DFT results

With PET-OMAD-S (machine-learned potential), we obtain for Hg3Zn3SSe5 (space group P3m1) an isotropic shear modulus μ (Hill approximation) of 18.81 GPa, a polycrystalline Young's modulus (Hill) of 50.70 GPa, an elastic constant C11 of 75.28 GPa, an elastic constant C12 of 42.54 GPa, an elastic constant C13 of 40.19 GPa and an elastic constant C33 of 109.3 GPa.